Relaxed structures from a DFT study of Ag at the Σ5 (001) twist grain boundary in fcc Ir

They can include metastable forms and reference structures, such as a clean host or a free molecule. Learned potentials proposed many of the starting structures, and made any amorphous part.

A periodic cell (1 Ag and 139 Ir atoms), relaxed in r2SCAN with the first 20 atoms held:
140
Lattice="6.0794 6.0794 0 -6.0794 6.0794 0 -1.2228 -2.4329 27.4378" pbc="T T T"
Ir -0.001 0.001 0.864
Ir -0.001 6.08 0.864
Ir -1.23 2.445 1.172
Ir 1.23 3.635 1.172
Ir -2.444 4.85 1.172
Ir 3.635 4.849 1.172
Ir -3.634 7.31 1.171
Ir 2.445 7.31 1.171
Ir -1.23 8.524 1.172
Ir 1.23 9.714 1.172
Ir -1.815 -0.624 26.271
Ir -0.621 1.839 26.271
Ir -3.026 3.052 26.274
Ir 3.053 3.052 26.274
Ir -5.492 4.243 26.271
Ir 0.587 4.243 26.271
Ir -1.815 5.455 26.271
Ir -0.621 7.919 26.271
Ir -4.259 6.686 26.572
Ir 1.82 6.686 26.572
Ir 0.606 1.813 3.001
Ir -3.039 3.04 3.039
Ir 3.04 3.04 3.038
Ir -0.604 4.271 2.999
Ir -4.269 5.473 2.999
Ir 1.815 5.474 3.002
Ir -1.813 6.685 3.002
Ir 4.271 6.686 2.999
Ir 0.606 7.888 2.999
Ir -0.604 10.345 3.001
Ir 0.001 0 4.936
Ir -1.205 2.43 4.941
Ir 1.207 3.644 4.937
Ir -2.429 4.873 4.941
Ir 3.646 4.875 4.937
Ir 0.002 6.08 4.935
Ir -3.642 7.285 4.937
Ir 2.432 7.287 4.941
Ir -1.204 8.516 4.937
Ir 1.208 9.729 4.942
Ir 0.626 1.821 6.859
Ir -3.038 3.04 6.86
Ir 3.042 3.04 6.882
Ir -0.623 4.259 6.859
Ir -4.258 5.455 6.858
Ir 1.823 5.457 6.859
Ir -1.819 6.703 6.859
Ir 4.262 6.704 6.857
Ir 0.627 7.9 6.858
Ir -0.622 10.338 6.86
Ir 0.002 0 8.79
Ir -1.205 2.426 8.787
Ir 1.169 3.655 8.754
Ir -2.425 4.872 8.786
Ir 3.656 4.912 8.754
Ir 0.002 6.08 8.789
Ir -3.653 7.247 8.754
Ir 2.428 7.287 8.787
Ir -1.165 8.503 8.755
Ir 1.21 9.733 8.786
Ag 3.042 3.039 10.603
Ir -1.837 0.592 10.727
Ir 0.568 1.782 10.738
Ir -3.036 3.039 10.681
Ir -0.589 4.242 10.728
Ir -4.238 5.487 10.727
Ir 1.784 5.514 10.738
Ir -1.778 6.645 10.739
Ir 0.594 7.919 10.728
Ir -0.563 10.378 10.738
Ir -1.237 2.436 12.564
Ir -4.834 3.646 12.564
Ir 1.251 3.634 12.57
Ir -2.435 4.836 12.564
Ir 3.634 4.829 12.569
Ir -3.626 7.33 12.57
Ir 2.442 7.322 12.566
Ir -1.243 8.527 12.57
Ir 0.005 -0.001 12.85
Ir 0.005 6.077 12.851
Ir -3.045 3.04 14.607
Ir 3.034 3.04 14.593
Ir -0.607 1.809 14.9
Ir -5.486 4.269 14.898
Ir 0.585 4.274 14.887
Ir -1.812 5.482 14.896
Ir 4.269 5.492 14.884
Ir -4.28 6.668 14.881
Ir 1.801 6.679 14.894
Ir -0.597 7.884 14.89
Ir -2.439 1.223 16.728
Ir 1.225 2.43 16.722
Ir -1.231 3.647 16.724
Ir -3.654 4.855 16.728
Ir 2.425 4.854 16.726
Ir -2.438 7.304 16.725
Ir 1.223 8.511 16.727
Ir -1.233 9.728 16.72
Ir -0.004 0.002 16.76
Ir -0.004 6.081 16.762
Ir -1.841 -0.606 18.66
Ir -0.61 1.832 18.661
Ir -3.046 3.039 18.657
Ir 3.034 3.039 18.654
Ir -5.478 4.247 18.661
Ir 0.603 4.243 18.661
Ir -1.839 5.474 18.662
Ir -4.248 6.685 18.667
Ir 1.828 6.684 18.669
Ir -0.612 7.915 18.66
Ir -0.003 -0.007 20.59
Ir -2.43 1.225 20.583
Ir -4.875 2.422 20.583
Ir 1.205 2.422 20.584
Ir -1.222 3.655 20.576
Ir -3.653 4.864 20.583
Ir 2.427 4.863 20.583
Ir -0.004 6.072 20.59
Ir -2.43 7.305 20.583
Ir -1.222 9.735 20.576
Ir -1.826 -0.598 22.505
Ir -0.615 1.814 22.505
Ir -3.055 3.043 22.499
Ir 3.025 3.043 22.5
Ir -5.464 4.252 22.505
Ir 0.615 4.252 22.505
Ir -1.826 5.482 22.505
Ir -4.259 6.688 22.51
Ir 1.821 6.688 22.509
Ir -0.615 7.893 22.505
Ir 0.008 0.001 24.446
Ir -2.449 1.215 24.444
Ir -4.865 2.423 24.441
Ir 1.214 2.423 24.442
Ir -1.221 3.646 24.401
Ir -3.651 4.873 24.44
Ir 2.428 4.873 24.44
Ir 0.008 6.081 24.447
Ir -2.449 7.294 24.444
Ir -1.221 9.725 24.4

A slab (1 Ag and 139 Ir atoms), relaxed in r2SCAN with the first 20 atoms held:
140
Lattice="6.0794 6.0794 0 -6.0794 6.0794 0 0 0 38.07" pbc="T T F"
Ir -0.622 1.843 17.868
Ir -3.026 3.053 17.868
Ir 3.053 3.053 17.868
Ir 0.588 4.247 17.868
Ir -1.816 5.457 17.868
Ir 4.263 5.458 17.868
Ir -0.622 7.922 17.868
Ir 0.588 10.327 17.868
Ir -4.258 6.689 18.172
Ir 1.821 6.69 18.172
Ir -1.219 3.65 19.899
Ir -1.219 9.73 19.899
Ir 0.013 1.208 20.204
Ir 2.418 2.418 20.204
Ir -4.856 4.882 20.204
Ir 1.223 4.883 20.204
Ir -2.451 6.092 20.204
Ir 3.628 6.093 20.204
Ir 0.013 7.287 20.204
Ir 2.418 8.497 20.204
Ir -0.611 1.827 6.496
Ir -3.043 3.043 6.496
Ir 3.037 3.043 6.496
Ir 0.605 4.257 6.496
Ir -1.827 5.473 6.496
Ir 4.252 5.473 6.496
Ir -4.259 6.69 6.494
Ir 1.821 6.69 6.494
Ir -0.611 7.906 6.496
Ir 0.605 10.336 6.496
Ir -0.003 0.004 8.31
Ir 1.215 2.434 8.311
Ir -1.219 3.65 8.309
Ir -3.653 4.866 8.311
Ir 2.427 4.866 8.311
Ir -0.003 6.084 8.31
Ir -2.435 7.296 8.31
Ir 3.644 7.296 8.31
Ir 1.215 8.513 8.311
Ir -1.219 9.73 8.309
Ir -0.611 1.826 10.25
Ir -3.043 3.042 10.249
Ir 3.037 3.042 10.249
Ir 0.605 4.259 10.249
Ir -1.827 5.474 10.25
Ir 4.253 5.474 10.25
Ir -0.611 7.905 10.25
Ir 0.605 10.338 10.249
Ir -4.259 6.69 10.255
Ir 1.821 6.69 10.256
Ir 1.206 2.433 12.18
Ir -1.219 3.65 12.172
Ir -3.644 4.867 12.18
Ir 2.435 4.867 12.18
Ir -0.002 6.075 12.18
Ir -2.437 7.305 12.18
Ir 3.643 7.305 12.18
Ir 1.206 8.513 12.18
Ir -1.219 9.73 12.172
Ir -0.001 12.154 12.18
Ir -0.613 1.816 14.096
Ir 3.026 3.045 14.096
Ir 0.616 4.255 14.096
Ir -1.825 5.484 14.096
Ir 4.254 5.484 14.096
Ir -4.259 6.69 14.101
Ir 1.821 6.69 14.101
Ir -0.613 7.896 14.096
Ir 3.025 9.125 14.096
Ir 0.616 10.334 14.096
Ir 1.214 2.424 16.035
Ir -1.219 3.65 15.995
Ir -3.652 4.876 16.035
Ir 2.427 4.876 16.036
Ir -6.071 6.083 16.036
Ir 0.008 6.083 16.036
Ir -2.446 7.297 16.036
Ir 3.633 7.297 16.036
Ir 1.214 8.503 16.036
Ir -1.219 9.73 15.995
Ir -1.826 1.839 22.036
Ir 0.593 3.042 22.037
Ir -3.032 4.259 22.037
Ir 3.046 4.257 22.035
Ir -0.612 5.461 22.036
Ir -1.824 7.917 22.037
Ir 0.595 9.123 22.035
Ir -0.614 11.542 22.037
Ir -4.259 6.69 22.073
Ir 1.821 6.69 22.073
Ir -0.016 1.215 23.974
Ir 2.426 2.443 23.975
Ir -1.219 3.65 23.973
Ir 1.215 4.854 23.974
Ir -2.423 6.086 23.974
Ir 3.652 6.086 23.975
Ir -0.011 7.294 23.975
Ir 2.426 8.526 23.974
Ir -1.219 9.73 23.967
Ir 1.215 10.937 23.975
Ir 0.6 3.022 25.896
Ir -3.038 4.278 25.896
Ir 3.038 4.262 25.89
Ir -0.592 5.468 25.896
Ir 5.473 5.473 25.89
Ir -4.259 6.69 25.896
Ir 1.821 6.69 25.896
Ir -1.831 7.907 25.89
Ir 4.233 7.911 25.896
Ir 0.603 9.118 25.89
Ir -0.003 1.214 27.819
Ir -1.219 3.65 27.815
Ir 1.217 4.866 27.818
Ir -2.435 6.086 27.819
Ir 3.645 6.074 27.82
Ir -0.004 7.306 27.82
Ir -3.643 8.514 27.819
Ir 2.425 8.514 27.818
Ir -1.219 9.73 27.83
Ir 1.204 10.945 27.819
Ir 0.604 3.037 29.737
Ir -3.043 4.264 29.738
Ir -0.605 5.474 29.74
Ir -4.259 6.69 29.745
Ir 1.821 6.69 29.743
Ir 4.246 7.906 29.74
Ir 3.054 4.247 29.768
Ir -1.815 7.925 29.77
Ir 0.588 9.133 29.768
Ir -0.623 11.534 29.77
Ir -0.02 1.205 31.555
Ir 2.374 2.413 31.571
Ir -1.219 3.65 31.554
Ir 1.227 4.85 31.556
Ir -4.813 4.887 31.571
Ir -2.418 6.096 31.555
Ir 3.624 6.135 31.571
Ir 0.017 7.245 31.57
Ir 2.414 8.53 31.556
Ag -1.219 9.73 32.046

A slab (1 Ag and 140 Ir atoms), relaxed in r2SCAN with the first 20 atoms held:
141
Lattice="6.0794 6.0794 0 -6.0794 6.0794 0 0 0 38.07" pbc="T T F"
Ir -0.622 1.843 17.868
Ir -3.026 3.053 17.868
Ir 3.053 3.053 17.868
Ir 0.588 4.247 17.868
Ir -1.816 5.457 17.868
Ir 4.263 5.458 17.868
Ir -0.622 7.922 17.868
Ir 0.588 10.327 17.868
Ir -4.258 6.689 18.172
Ir 1.821 6.69 18.172
Ir -1.219 3.65 19.899
Ir -1.219 9.73 19.899
Ir 0.013 1.208 20.204
Ir 2.418 2.418 20.204
Ir -4.856 4.882 20.204
Ir 1.223 4.883 20.204
Ir -2.451 6.092 20.204
Ir 3.628 6.093 20.204
Ir 0.013 7.287 20.204
Ir 2.418 8.497 20.204
Ir -0.611 1.827 6.496
Ir -3.043 3.043 6.496
Ir 3.036 3.043 6.496
Ir 0.605 4.257 6.495
Ir -1.827 5.473 6.495
Ir 4.252 5.473 6.495
Ir -4.259 6.69 6.494
Ir 1.821 6.69 6.494
Ir -0.611 7.906 6.495
Ir 0.605 10.336 6.495
Ir -0.003 0.004 8.31
Ir 1.215 2.434 8.311
Ir -1.219 3.65 8.309
Ir -3.653 4.866 8.311
Ir 2.427 4.867 8.311
Ir -0.003 6.084 8.31
Ir -2.435 7.296 8.31
Ir 3.644 7.296 8.31
Ir 1.215 8.513 8.311
Ir -1.219 9.73 8.309
Ir -0.611 1.826 10.25
Ir -3.043 3.042 10.249
Ir 3.037 3.042 10.249
Ir 0.605 4.259 10.249
Ir -1.827 5.474 10.25
Ir 4.252 5.474 10.25
Ir -0.611 7.905 10.25
Ir 0.605 10.338 10.249
Ir -4.259 6.69 10.255
Ir 1.821 6.69 10.255
Ir 1.206 2.433 12.18
Ir -1.219 3.65 12.172
Ir -3.644 4.867 12.18
Ir 2.435 4.867 12.18
Ir -0.002 6.075 12.18
Ir -2.436 7.305 12.18
Ir 3.643 7.305 12.18
Ir 1.206 8.513 12.18
Ir -1.219 9.73 12.172
Ir -0.002 12.154 12.18
Ir -0.613 1.817 14.096
Ir 3.026 3.045 14.096
Ir 0.616 4.255 14.096
Ir -1.825 5.484 14.096
Ir 4.254 5.484 14.096
Ir -4.259 6.69 14.1
Ir 1.821 6.69 14.101
Ir -0.613 7.896 14.096
Ir 3.025 9.125 14.096
Ir 0.616 10.334 14.096
Ir 1.214 2.424 16.035
Ir -1.219 3.65 15.995
Ir -3.652 4.877 16.036
Ir 2.427 4.877 16.036
Ir -6.071 6.083 16.036
Ir 0.008 6.083 16.036
Ir -2.446 7.297 16.036
Ir 3.633 7.297 16.036
Ir 1.214 8.503 16.036
Ir -1.219 9.73 15.995
Ir -1.825 1.839 22.036
Ir 0.595 3.042 22.036
Ir -3.033 4.258 22.037
Ir 3.046 4.258 22.036
Ir -0.613 5.462 22.036
Ir -1.825 7.918 22.035
Ir 0.595 9.122 22.036
Ir -0.613 11.542 22.035
Ir -4.259 6.69 22.077
Ir 1.82 6.69 22.076
Ir -0.014 1.216 23.977
Ir 2.427 2.445 23.975
Ir -1.219 3.65 23.971
Ir 1.215 4.856 23.975
Ir -2.424 6.085 23.976
Ir 3.655 6.085 23.975
Ir -0.014 7.295 23.977
Ir 2.426 8.524 23.975
Ir -1.219 9.73 23.971
Ir 1.215 10.935 23.975
Ir 0.605 3.035 25.891
Ir -3.042 4.265 25.892
Ir 3.038 4.265 25.891
Ir -0.603 5.474 25.891
Ir 5.474 5.473 25.892
Ir -4.26 6.691 25.899
Ir 1.82 6.689 25.9
Ir -1.834 7.908 25.892
Ir 4.246 7.906 25.891
Ir 0.602 9.114 25.891
Ir -0.004 1.219 27.82
Ir 2.43 2.437 27.823
Ir -1.218 3.654 27.81
Ir 1.214 4.865 27.823
Ir -2.438 6.083 27.816
Ir 3.643 6.079 27.824
Ir -0.003 7.298 27.82
Ir 2.433 8.514 27.815
Ir -1.221 9.731 27.817
Ir 1.211 10.942 27.815
Ir -3.042 4.257 29.749
Ir 0.603 3.044 29.762
Ir 3.037 4.256 29.775
Ir -0.608 5.471 29.76
Ir 5.467 5.474 29.762
Ir -4.256 6.695 29.76
Ir 1.82 6.691 29.765
Ir -1.824 7.905 29.763
Ir 4.252 7.901 29.759
Ir 0.599 9.126 29.76
Ir -0.003 1.218 31.577
Ir -1.23 3.651 31.577
Ir -4.855 4.866 31.575
Ir 1.183 4.877 31.586
Ir -2.437 6.073 31.576
Ir 3.656 6.113 31.586
Ir -0.002 7.297 31.578
Ir -3.664 8.483 31.586
Ir 2.429 8.524 31.575
Ir -1.188 9.719 31.588
Ag 3.038 4.258 33.546
